β-Si3N4(0001) with 6.0 Cl and 6.0 NH per nm², reaction Ru(tmm)(CO)3 → Ru(tmm)(CO)2* + CO (Ru(tmm)(CO)3 = tricarbonyl(trimethylenemethane)ruthenium), 1.50 nm² cell | HSE06-D3(BJ)//r2SCAN+rVV10 (remark: r2SCAN+rVV10 missed its lab check on barriers) | activation barrier (from the adsorbed state) 1.83 eV | transition-state energy (relative to the separated reactants) 1.40 eV
OH-terminated amorphous SiO$_2$ (4.1 OH nm⁻²), reaction O-[C5H10F3Si]* + HfCl4 → O-HfCl3* + [C5H10F3Si]Cl at a full inhibitor layer of (dimethylamino)dimethyl(3,3,3-trifluoropropyl)silane (bound by SiMe2(C2H4CF3)(NMe2) + H* → SiC5H10F3* + C2H7N; 2.1 per nm²), lateral cell area: 1.45 nm² | optB88-vdW//r2SCAN+rVV10 (remark: not checked against measurements; one patch of a glass that a learned potential made; the slab has a lower form) | transition-state energy (relative to the separated reactants) 1.35 eV | activation barrier (from the adsorbed state) 2.09 eV | reaction energy (from the separated reactants to the adsorbed products) -0.19 eV | reaction energy (from the separated reactants to the separated products) 0.71 eV
clean Cu(111) surface, reaction HfCl4 → HfCl3* + Cl* at a full inhibitor layer of imidazole (bound by imidazole → C3H3N2* + ½ H2; 6.1 per nm²), less one molecule per cell,, cell footprint 1.48 nm², gas pressure set to 10 Pa | transition-state theory on r2SCAN+rVV10 (remark: not checked against measurements; with estimated vibrations) | log10 of the prefactor of the reaction from the adsorbed state in s⁻¹ (250 °C) 13.1 | log10 of the rate constant of the reaction from the adsorbed state in s⁻¹ (250 °C) -0.8
clean (111) face of CoSi$_2$ exposing a Si-Co-Si triple layer, tetrakis(dimethylamido)hafnium adsorbed on a full inhibitor layer of (dimethylamino)trimethylsilane (bound by SiMe3(NMe2) → SiC5H14N* + H*; 2.7 per nm²), less one molecule per cell,, lateral cell area: 1.10 nm² | r2SCAN+rVV10 | shortest distance from the molecule's Hf to an inhibitor's H 3.09 Å | height of the precursor's Hf above the undisturbed layer's top heavy atom 0.1 Å | net Bader charge of the adsorbed molecule 0.00 e
Si$_{0.5}$Ge$_{0.5}$(100)(2×1) at 1 ML Cl coverage (one Cl on each dimer atom), reaction Si3H8 → SiH(SiH3)2* + H*, cell footprint 1.22 nm², gas pressure set to 10 Pa | transition-state theory on ωB97M-V//r2SCAN+rVV10 (remark: r2SCAN+rVV10 missed its lab check on sticking probabilities; one random arrangement of the alloy; the product can fall back, so it assumes a further step that takes 1 s; with estimated vibrations) | log10 of the net rate per site in s⁻¹, ignoring competing reactions (150 °C) -19.0 | log10 of the net rate per site in s⁻¹, ignoring competing reactions (250 °C) -15.6 | log10 of the net rate per site in s⁻¹, ignoring competing reactions (350 °C) -14.6 | log10 of the net rate per site in s⁻¹, ignoring competing reactions (450 °C) -14.5
clean Pt(111) surface, reaction Ru(tmm)(CO)3 → Ru(tmm)(CO)2* + CO* (Ru(tmm)(CO)3 = tricarbonyl(trimethylenemethane)ruthenium) at a full inhibitor layer of butylphosphonic acid (bound by BuPO3H2 → PC4H10O3* + ½ H2; 4.8 per nm²), cell footprint 1.67 nm², gas pressure set to 10 Pa | transition-state theory on rev-vdW-DF2//r2SCAN+rVV10 (remark: not checked against measurements; from a constrained structure, not a true saddle; the final products' energy is unknown; the inhibitors move aside, over an unknown barrier; with estimated vibrations) | log10 of the net rate per site in s⁻¹, ignoring competing reactions (150 °C) -40.0 | log10 of the net rate per site in s⁻¹, ignoring competing reactions (250 °C) -32.7 | log10 of the net rate per site in s⁻¹, ignoring competing reactions (350 °C) -27.7
amorphous HfO2 with 6.7 OH per nm², reaction O-H* + Mo(NMe2)4 → O-Mo(NMe2)3* + HNMe2 (Mo(NMe2)4 = tetrakis(dimethylamido)molybdenum), 1.19 nm² cell | HSE06-D3(BJ)//r2SCAN+rVV10 (remark: not checked against measurements; one patch of a glass that a learned potential made; the path was followed in a higher electronic state) | reaction energy (from the separated reactants to the adsorbed products) -2.13 eV | desorption energy of the gaseous product 0.72 eV
clean Rh(111) surface, reaction MoO2Cl2 → MoO2Cl* + Cl* at a full inhibitor layer of butanethiol (bound by BuSH → C4H9S* + ½ H2; 7.0 per nm²), lateral cell area: 0.99 nm² | rev-vdW-DF2//r2SCAN+rVV10 (remark: not checked against measurements; a product has no bond to the surface, and might desorb; includes a rearrangement of the surface; its electronic state is in doubt; r2SCAN+rVV10's magnetism here may be an artefact; the inhibitors move aside, over an unknown barrier) | reaction energy (from the separated reactants to the adsorbed products) 0.07 eV
pristine TiN(100), reaction GaMe3 → GaMe2* + Me* (GaMe3 = trimethylgallium) at a full inhibitor layer of butanethiol (bound by BuSH → C4H9S* + ½ H2; 5.6 per nm²), less one molecule per cell,, cell footprint 1.78 nm², gas pressure set to 10 Pa | transition-state theory on optB88-vdW//r2SCAN+rVV10 (remark: not checked against measurements; from a constrained structure, not a true saddle; the inhibitors move aside, over an unknown barrier; the product can fall back, so it assumes a further step that takes 1 s; the reference layer relaxed to a lower form; with estimated vibrations) | log10 of the net rate per site in s⁻¹, ignoring competing reactions (150 °C) -23.7 | log10 of the net rate per site in s⁻¹, ignoring competing reactions (250 °C) -22.1 | log10 of the net rate per site in s⁻¹, ignoring competing reactions (350 °C) -21.0
hydroxylated m-ZrO$_2$(-111) with 4.5 bridging OH/nm², reaction Ru(acac)2(CO)2 → Ru(acac)(CO)2* + acac* (Ru(acac)2(CO)2 = bis(acetylacetonato)dicarbonylruthenium), lateral cell area: 1.33 nm² | ωB97M-V//r2SCAN+rVV10 (remark: not checked against measurements) | reaction energy (from the separated reactants to the adsorbed products, with the surface annealed) -2.42 eV
OH-terminated a-MoO$_3$ (4.1 OH/nm²) as a model for molybdenum native oxide, reaction [C2H3O2]* + MoO2Cl2 → Cl* + [C2H3O2]MoO2Cl* at a full inhibitor layer of acetic acid (bound by AcOH + OH* → C2H3O2* + H2O; 4.1 per nm²), less one molecule per cell,, lateral cell area: 1.46 nm² | HSE06-D3(BJ)//r2SCAN+rVV10 (remark: not checked against measurements; a structure isn't fully relaxed; one patch of a glass that a learned potential made; the reference layer relaxed to a lower form) | reaction energy (from the separated reactants to the adsorbed products) -1.00 eV
H-passivated Si(100)-2×1 with each dimer atom bonded to one H, reaction Si-H* + SnCl4 → Si-SnCl3* + HCl, lateral cell area: 1.18 nm² | r2SCAN+rVV10 (remark: not checked against measurements) | reaction energy (from the separated reactants to the adsorbed products) -0.57 eV | desorption energy of the gaseous product 0.27 eV
OH-terminated amorphous Al$_2$O$_3$ (7.2 OH nm⁻²), reaction butanal → butanal* (bound by its C and its O, with one of the surface's OH pulled off it and onto the C in the product's settled form), lateral cell area: 1.11 nm² | ωB97M-V//r2SCAN+rVV10 (remark: not checked against measurements; one patch of a glass that a learned potential made; the slab has a lower form) | reaction energy (from the separated reactants to the adsorbed products, with the surface annealed) -1.00 eV
amorphous WO$_3$ slab with a surface OH density of 4.1 per nm², modeling the native oxide on tungsten, reaction O-H* + Ru(tmm)(CO)3 → O-Ru(CO)3(tmm·H)* (Ru(tmm)(CO)3 = tricarbonyl(trimethylenemethane)ruthenium) at a full inhibitor layer of 3-hexyne (bound by hexyne + H* → C6H11*; 2.7 per nm²), less one molecule per cell,, lateral cell area: 1.46 nm² | HSE06-D3(BJ)//r2SCAN+rVV10 (remark: not checked against measurements; one patch of a glass that a learned potential made) | transition-state energy (relative to the separated reactants) 0.53 eV | activation barrier (from the adsorbed state) 1.27 eV | shift of the transition-state energy by the inhibitor (inhibited less uninhibited surface, each at its best site) 0.35 eV | reaction energy (from the separated reactants to the adsorbed products) -0.13 eV
clean W(110) surface, reaction MoO2Br2 → MoO2Br* + Br* at a full inhibitor layer of aniline (bound by aniline → C6H6N* + ½ H2; 2.7 per nm²), less one molecule per cell,, cell footprint 1.48 nm², gas pressure set to 10 Pa | transition-state theory on optB88-vdW//r2SCAN+rVV10 (remark: not checked against measurements; with estimated vibrations) | Arrhenius activation energy of the reaction from the adsorbed state (400 °C) 0.29 eV | log10 of the rate constant of the reaction from the adsorbed state in s⁻¹ (400 °C) 11.0 | log10 of the reverse rate constant in s⁻¹ (400 °C) 11.9 | log10 of the forward rate per site in s⁻¹, ignoring the reverse reaction (400 °C) 4.1
disordered RuO$_2$ layer on Ru(0001), with 3.8 OH per nm² (a model of ruthenium's native oxide), reaction HfCpCl3 → Hf(C5H5)Cl2* + Cl* (HfCpCl3 = trichloro(cyclopentadienyl)hafnium), lateral cell area: 1.57 nm² | r2SCAN+rVV10 (remark: this method missed its lab check on barriers; a structure isn't fully relaxed; an unconfirmed saddle; includes a change of the surface's moments; one patch of a glass that a learned potential made) | activation barrier (from the adsorbed state) 0.56 eV
bare Ru(0001), reaction Ru(tmm)(CO)3 → Ru(tmm)(CO)2* + CO* (Ru(tmm)(CO)3 = tricarbonyl(trimethylenemethane)ruthenium) at a full inhibitor layer of pinacolborane (bound by HBpin → BC6H12O2* + ½ H2; 2.5 per nm²), 1.57 nm² cell, gas at 10 Pa | transition-state theory on rev-vdW-DF2//r2SCAN+rVV10 (remark: not checked against measurements; from a constrained structure, not a true saddle; the inhibitors move aside, over an unknown barrier; the top may be a constrained point on the way into the layer; with estimated vibrations) | log10 of the rate constant of the reaction from the adsorbed state in s⁻¹ (250 °C) -19.0
pristine cubic TaN(100), distorted, reaction MoCl5 → MoCl4* + Cl*, lateral cell area: 1.54 nm² | optB88-vdW//r2SCAN+rVV10 (remark: r2SCAN+rVV10 missed its lab check on barriers; a structure isn't fully relaxed; from a constrained structure, not a true saddle; its electronic state is in doubt; the ideal slab's distortion is peculiar to this cell) | transition-state energy (relative to the separated reactants) -6.74 eV
bare NiSi(010), in the setting Pnma, whose b is the shortest axis, reaction MoO2Cl2 → MoOCl2* + O*, 1.13 nm² cell | optB88-vdW//r2SCAN+rVV10 (remark: not checked against measurements; other bonds change too; the slab has a lower form) | reaction energy (from the separated reactants to the adsorbed products) -1.96 eV
hydroxylated rutile SnO2(110), with 4.7 terminal OH and 4.7 bridging OH per nm², MoO2Cl2 adsorbed, 1.29 nm² cell | r2SCAN+rVV10 (remark: not checked against measurements; sensitive to the slab's thickness) | molecular adsorption energy (negative if bound) -1.04 eV
clean Mo(110) surface, reaction MoF6 → MoF4* + F* + F* at a full inhibitor layer of acetic acid (bound by AcOH → C2H3O* + O* + ½ H2; 3.9 per nm²), less one molecule per cell,, cell footprint 1.54 nm², gas pressure set to 10 Pa | transition-state theory on r2SCAN+rVV10 (remark: not checked against measurements; from a constrained structure, not a true saddle; other bonds change too; with estimated vibrations) | log10 of the net rate per site in s⁻¹, ignoring competing reactions (250 °C) 4.2 | log10 of the net rate per site in s⁻¹, ignoring competing reactions (400 °C) 4.1 | log10 of the net rate per site in s⁻¹, ignoring competing reactions (550 °C) 3.7
bare TiSi$_2$(001) in the C54 phase, H2 adsorbed on a full inhibitor layer of butanethiol (bound by BuSH → C4H9S* + H*; 5.1 per nm²), lateral cell area: 1.57 nm² | r2SCAN+rVV10 (remark: this method missed its lab check on layers' densities and losses; the slab has a lower form) | molecular adsorption energy (negative if bound) -0.03 eV
bare β-Mo2N(001), MoCl5 adsorbed, lateral cell area: 1.44 nm² | r2SCAN+rVV10 (remark: r2SCAN+rVV10's magnetism here may be an artefact; the slab has a lower form) | change in the cell's dipole moment on adsorption (positive if its positive end points outward) -1.06 e Å | change in work function on adsorption 1.31 eV | zero-point correction to the adsorption energy 0.04 eV | harmonic entropy of adsorption (250 °C, 1 bar) -219 J/(mol K)
OH-covered wurtzite CoO(0001) (5.7 bridging OH/nm²) as a model for the native oxide on Co, reaction C6H11O* + H* → C6H12O at a full inhibitor layer of 3-hexyne (bound by hexyne + H* → C6H11*; 2.8 per nm²), lateral cell area: 1.40 nm² | HSE06-D3(BJ)//r2SCAN+rVV10 (remark: r2SCAN+rVV10 missed its lab check on layers' densities and losses; the saddle may be that of another motion) | activation barrier 1.90 eV